First-principles data

Formula & Symmetry & System & Theory & Remark & Result \\
\hline
orthorhombic Co$_2$NiPt & Cmmm, No. 65 & - & PBE & - & electronic DOS in a window of about ±0.2 eV centered on the Fermi energy 1.060 states/eV per atom; Fermi-surface average of v$_F$ 3.293 10⁵ m/s; near-E$_F$ spin polarization -67.80 %; largest on-site spin moment 1.730 μB \\
Nb4SSe7 & P3m1 & - & GFN1-xTB (tight binding) & - & electronic DOS in a window of about ±0.4 eV centered on the Fermi energy 1.063 states/eV per atom \\
tetragonal AlFeLa$_2$O$_6$ & P4/mmm, No. 123 & 3 GPa & PET-OMat-S (machine-learned potential) & - & volume per atom 11.1 Å^3/atom \\
monoclinic AsBi$_2$In$_5$P$_2$ & Cm, No. 8 & constrained to the In$_5$P$_2$AsSb$_2$ lattice & r2SCAN & - & ⟨d$_{NN}$⟩ 2.617 angstrom; avg. NN distance at the Bi site (4 neighbors) 2.843 angstrom \\
TiRuO3 & R3c & -3% biaxial strain in the (0001) plane & PBEsol & - & energy difference ΔE with respect to the unstrained lattice 15.05 meV per atom; average in-plane normal stress (+ tensile, − compressive) -8.501 GPa \\
wurtzite GaN & P63mc & +0.5% uniaxial strain along [11-20] & PBE & - & average Poisson strain -0.114 % \\
orthorhombic Fe$_2$MnNi$_7$Ru$_2$ & Pmmm, No. 47 & - & MACE-MPA-0 (machine-learned potential) & without LO-TO splitting & highest Γ-point phonon frequency 256 1/cm \\
tetragonal Co$_2$FePd$_2$ & I4/mmm, No. 139 & - & MACE-MPA-0 (machine-learned potential) & - & volume per atom 13.2 Å^3/atom \\